AuNiS2 (R-3m)
functional: SevenNet-l3i5 (machine-learned potential)
stiffness matrix element C44: 13.32 GPa
Poisson's ratio (Hill): 0.393
longitudinal wave speed cL in a polycrystal: 4.147 km/s
speed of sound (shear waves, polycrystal): 1.743 km/s
θD from elastic constants: 225.7 K

trigonal Zr2TiOs3 (P-3m1, no. 164)
functional: PET-OMAD-S (machine-learned potential)
formation enthalpy: -0.52 eV atom⁻¹

cubic ordered Hf0.5Zr0.5W2 (F-43m, no. 216)
functional: AM05
calculated band gap Eg: 0.00 eV

monoclinic MgPtZn (Pm, no. 6)
functional: PET-MAD-S 1.6 (machine-learned potential)
formation enthalpy: -0.59 eV atom⁻¹

Pb6HgTe7 (I4/mmm)
functional: vdW-DF3-opt1
remark: doubtful: the gap is so narrow that the bands may be crossed or inverted
calculated min. direct gap: 0.542 eV

trigonal ordered Mg1.5Hg0.5PbS3 (P3m1, no. 156)
functional: PBEsol
volume per atom: 26.5 Å³ per atom

rhombohedral SrPd2Au (R-3m, no. 166)
functional: r2SCAN
ρ: 9.050 g/cm³
nearest-neighbor distance averaged over all atoms: 2.747 Å
cell parameter a: 4.617 Å
unit-cell parameter c: 14.83 Å
Sr-site bond length averaged over the 2 nearest neighbours: 2.894 Å

tetragonal TaW2N3 (P4/mmm, no. 123)
functional: WC
compression modulus: 351 GPa

t-Se, (0001) in-plane biaxial strain of -2%
functional: HSE06+D3(BJ)
calculated band gap Eg: 1.43 eV
experiment: unstrained Se (hexagonal, P3121): band gap 1.77 eV

HfMoV4 (F-43m)
functional: PET-OMat-S (machine-learned potential)
volume per atom: 15.2 Å³ per atom

Li2Nb2Se3O (P3m1)
functional: HSE06
lowest ω_opt(Γ) (< 0 if imaginary): -83.89 cm-1

tetragonal TiNbVBi (I4/mmm, no. 139), (100) in-plane biaxial strain of -1%
functional: PBEsol
volume per atom: 17.5 Å³ per atom